DFT results

When RuSrBa2O6 (I4/m) (-0.5% biaxial strain parallel to (001)) is calculated with HSE06 (remark: not the ground state), the largest local spin magnetic moment μ_spin is 1.173 μB, the energy relative to the unstrained structure is 0.504 meV/atom and the mean in-plane stress σ_∥ (positive = tensile) is -1.042 GPa.
When ZrCoZn (Cmcm) (+1.6% uniaxial strain along [001]) is calculated with HSE06, the near-Fermi-level density of states (DOS, window half-width ≈ 0.2 eV) is 0.426 states/eV per atom, the energy relative to the unstrained structure is 1.893 meV/atom and the applied uniaxial stress (σ > 0 for tension) is 2.512 GPa.
When GaNiPdHf (F-43m) is calculated with r2SCAN, the heat of formation is -0.61 eV per atom.
When ZnSrC2O6 (R-3) is calculated with SevenNet-l3i5+D3(BJ) (machine-learned potential) (remark: without LO-TO splitting), the top zone-centre optical mode is 1381 1/cm.
We ran HSE06 on Al3Ga2InAs6 (P3m1) (+4.5% biaxial strain parallel to (0001)) and found that its mean atomic volume is 25.6 Å3/atom.
When Ni2Co2Cr (C2/m) is calculated with PBEsol (remark: doubtful), the incompressibility is 239 GPa.
We ran rSCAN on ZrAgKF6 (P312) and found that its calculated E_g (direct) is 3.818 eV.
When InAlSi2S6 (Cm) is calculated with LMBJ, the electron band mass is 0.57 m_e.